{"formula": "C4H20Cl6Ir2O6", "sg": "P-1", "case": "+1.5% uniaxial strain along [100]", "xc": "r2SCAN+D3(BJ)", "remark": "doubtful", "direction-averaged hole mass mh (harmonic mean) [m₀]": 7.671}
{"formula": "K5AgO2Se", "sg": "P4/mmm", "case": "+2% uniaxial strain along [001]", "xc": "PBEsol+D3", "direction-averaged hole mass mh (harmonic mean) [m₀]": 2.279}
{"formula": "NaVBr6", "sg": "F-43m", "xc": "TASK", "remark": "doubtful", "direction-averaged hole mass mh (harmonic mean) [m₀]": 1.312}
{"formula": "C10H6F6N2O2", "sg": "P-1", "case": "at 6 GPa", "xc": "rVV10", "remark": "doubtful: the cell isn't fully relaxed", "direction-averaged hole mass mh (harmonic mean) [m₀]": 2.530}
{"formula": "CuHSe", "sg": "Ama2", "xc": "DFT-r2SCAN", "direction-averaged hole mass mh (harmonic mean) [m₀]": 0.267, "median optical transition energy [eV]": 4.417}
{"formula": "In2HfBr2I4", "sg": "C2/m", "case": "(100)-plane biaxial strain: +1.5%", "xc": "DFT-HSE06", "remark": "doubtful", "direction-averaged hole mass mh (harmonic mean) [m₀]": 0.921}
{"formula": "InPO", "sg": "C2/m", "xc": "DFT (LDA)", "remark": "doubtful", "direction-averaged hole mass mh (harmonic mean) [m₀]": 0.565}
{"formula": "C2H6Cl5SeTa", "sg": "Cmc2_1", "case": "at a pressure of 1 GPa", "xc": "r2SCAN+D3(BJ)", "direction-averaged hole mass mh (harmonic mean) [m₀]": 3.586}
{"formula": "α-Zn3P2", "sg": "P4_2/nmc", "case": "at a pressure of 5 GPa", "xc": "DFT-PBEsol", "remark": "doubtful: the gap is so narrow that the bands may be inverted", "direction-averaged hole mass mh (harmonic mean) [m₀]": 0.219}
{"formula": "CsLaS2", "sg": "R-3m", "case": "(11-20)-plane biaxial strain: -0.8%", "xc": "DFT-PBEsol", "remark": "doubtful", "direction-averaged hole mass mh (harmonic mean) [m₀]": 0.888}
{"formula": "AuScSe2", "sg": "P3m1", "case": "at the lattice parameters of AgScSe2", "xc": "MGGAC", "remark": "doubtful", "direction-averaged hole mass mh (harmonic mean) [m₀]": 0.422}
{"formula": "LiCdI3", "sg": "C2/m", "xc": "PBEsol+D3", "remark": "doubtful", "direction-averaged hole mass mh (harmonic mean) [m₀]": 0.814}
{"formula": "RbMgLiTe2", "sg": "I-4m2", "xc": "WC", "direction-averaged hole mass mh (harmonic mean) [m₀]": 0.756}
{"formula": "PbNb2O2F8", "sg": "P-1", "xc": "rev-vdW-DF2", "direction-averaged hole mass mh (harmonic mean) [m₀]": 1.768}
{"formula": "ordered Ba0.25Ca0.75O3", "sg": "C2", "xc": "mBJ", "direction-averaged hole mass mh (harmonic mean) [m₀]": 3.711}
{"formula": "Sn2S3Se", "sg": "P3m1", "case": "+2% biaxial strain in the (0001) plane", "xc": "r2SCAN+D3(BJ)", "remark": "doubtful", "direction-averaged hole mass mh (harmonic mean) [m₀]": 0.987}
{"formula": "wurtzite BeO", "sg": "P6_3mc", "case": "-3.6% uniaxial deformation along [1-100], cell otherwise fixed", "xc": "DFT-PBEsol", "direction-averaged hole mass mh (harmonic mean) [m₀]": 1.076, "E(ε) − E(0) [meV/atom]": 13.16, "uniaxial stress (+ tensile, − compressive) [GPa]": -16.85}
{"formula": "C3BrN", "sg": "P2_1/m", "case": "at a pressure of 8 GPa", "xc": "rev-vdW-DF2", "remark": "doubtful", "direction-averaged hole mass mh (harmonic mean) [m₀]": 0.931}
{"formula": "okayamalite (Ca2B2SiO7)", "case": "uniaxial strain ε = +2% along [100]", "xc": "DFT-PBEsol", "remark": "doubtful", "direction-averaged hole mass mh (harmonic mean) [m₀]": 6.410}
{"formula": "InB2N3", "sg": "P63/m", "case": "at 1 GPa", "xc": "DFT (LDA)", "direction-averaged hole mass mh (harmonic mean) [m₀]": 1.582}
{"formula": "In6AlN7", "sg": "I4/mmm", "xc": "DFT-r2SCAN", "remark": "doubtful", "direction-averaged hole mass mh (harmonic mean) [m₀]": 0.696}
{"formula": "LiCa2AgCl6", "sg": "R3", "case": "+1% biaxial strain in the (0001) plane", "xc": "DFT-r2SCAN", "remark": "doubtful", "direction-averaged hole mass mh (harmonic mean) [m₀]": 3.928}
{"formula": "SrNiO3", "sg": "P6_3mc", "case": "(11-20)-plane biaxial strain: -2.25%", "xc": "WC", "remark": "doubtful", "direction-averaged hole mass mh (harmonic mean) [m₀]": 3.500}
{"formula": "HgMg2Zn2STe4", "sg": "P1", "case": "at the lattice parameters of HgZn2Cd2STe4", "xc": "DFT-PBEsol", "direction-averaged hole mass mh (harmonic mean) [m₀]": 0.261}
{"formula": "C4H5BrN2O", "sg": "P-1", "case": "at 1 GPa", "xc": "r2SCAN+D4", "direction-averaged hole mass mh (harmonic mean) [m₀]": 2.850}
{"formula": "ScNbO4", "sg": "Cmmm", "case": "+1.6% uniaxial strain along [100], other dimensions held", "xc": "DFT-PBEsol", "direction-averaged hole mass mh (harmonic mean) [m₀]": 2.156, "E(ε) − E(0) [meV/atom]": 4.074, "uniaxial stress (+ tensile, − compressive) [GPa]": 7.320}
{"formula": "ZnGaSbS", "sg": "R3m", "xc": "DFT-r2SCAN", "remark": "doubtful: the gap is so narrow that the bands may be inverted", "direction-averaged hole mass mh (harmonic mean) [m₀]": 0.143}
{"formula": "NaLuTe2", "sg": "R-3m", "xc": "rSCAN", "direction-averaged hole mass mh (harmonic mean) [m₀]": 0.325}
{"formula": "CsK2InBr4", "sg": "I4/mmm", "xc": "DFT (LDA)", "direction-averaged hole mass mh (harmonic mean) [m₀]": 0.510}
{"formula": "C3H7PO2", "sg": "P-1", "xc": "AK13", "remark": "doubtful", "direction-averaged hole mass mh (harmonic mean) [m₀]": 6.295}
{"formula": "AsSe2", "sg": "C2", "xc": "r2SCAN+D3(BJ)", "direction-averaged hole mass mh (harmonic mean) [m₀]": 0.448}
{"formula": "CsCu2P", "sg": "I4_1/amd", "case": "at a pressure of 0.5 GPa", "xc": "DFT-r2SCAN", "remark": "doubtful", "direction-averaged hole mass mh (harmonic mean) [m₀]": 0.853}